Simulation summary

rhodium (Rh) (space group Fm-3m), substitutional Mn-Mn pair on Rh sites, 108-site supercell, 3.78 Å apart, on lattice sites 3.81 Å apart, sharing 4 host neighbours, parallel moments / r²SCAN / change in relaxation volume upon pair formation 0.0 Å^3 / max. displacement of a matrix atom 0.01 angstrom / Bader charge on Mn 0.89 e / shortest Mn-Rh interatomic distance 2.68 angstrom / distance of the manganese atom from its nominal lattice position 0.01 angstrom
Ru (space group P63/mmc), Mo-F pair (Mo on Ru's site and F off-centre on a vacant Ru site), 96-site supercell, 3.20 Å apart, on lattice sites 2.65 Å apart, sharing no host neighbours, F beside 3 Ru / r²SCAN / change in relaxation volume upon pair formation -0.1 Å^3 / max. displacement of a matrix atom 0.07 angstrom / Bader charge on Mo 0.81 e / shortest Mo-Ru interatomic distance 2.65 angstrom / distance of the molybdenum atom from its nominal lattice position 0.07 angstrom / Bader charge on F -0.68 e
molybdenum (Mo) (space group Im-3m), interstitial C paired with Ni substituting for Mo, 108-site supercell, 1.83 Å apart, sharing 4 host neighbours, C beside 5 Mo / r²SCAN / change in relaxation volume upon pair formation -2.4 Å^3 / max. displacement of a matrix atom 0.32 angstrom / Bader charge on Ni -0.31 e / shortest Ni-Mo interatomic distance 2.57 angstrom / distance of the nickel atom from its nominal lattice position 0.42 angstrom / Bader charge on C -1.37 e
nickel monosilicide (NiSi) (space group Pnma), Ge–O complex, with Ge substituting for Si and O sitting off-center in the Ni vacancy,, MnP type structure, 96-site supercell, 2.86 Å apart, on lattice sites 2.39 Å apart, sharing no host neighbours, O beside 3 Si / r²SCAN / change in relaxation volume upon pair formation -0.5 Å^3 / max. displacement of a matrix atom 0.32 angstrom / Bader charge on Ge 0.27 e / shortest Ge-Ni interatomic distance 2.32 angstrom / distance of the germanium atom from its nominal lattice position 0.08 angstrom / Bader charge on O -1.73 e
RuAl (space group Pm-3m), Cu-O pair (Cu on Ru's site and interstitial O), CsCl type structure, 108-site supercell, 2.31 Å apart, sharing no host neighbours, O beside 2 Al and 1 Ru / r²SCAN / change in relaxation volume upon pair formation 0.7 Å^3 / max. displacement of a matrix atom 0.30 angstrom / Bader charge on Cu -0.50 e / shortest Cu-Al interatomic distance 2.54 angstrom / distance of the copper atom from its nominal lattice position 0.18 angstrom / Bader charge on O -1.45 e
Ir (space group Fm-3m), Al-F pair (Al on Ir's site and F off-centre on a vacant Ir site), 108-site supercell, 4.41 Å apart, on lattice sites 4.72 Å apart, sharing 1 host neighbour, F beside 3 Ir / r²SCAN / change in relaxation volume upon pair formation 0.2 Å^3 / max. displacement of a matrix atom 0.11 angstrom / Bader charge on Al 2.24 e / shortest Al-Ir interatomic distance 2.64 angstrom / distance of the aluminum atom from its nominal lattice position 0.02 angstrom / Bader charge on F -0.65 e